Computed values

* SnCo7FeTa3 in R3m, rhombohedral: optB88-vdW+SOC magnetic moment 0.31 Bohr magnetons per atom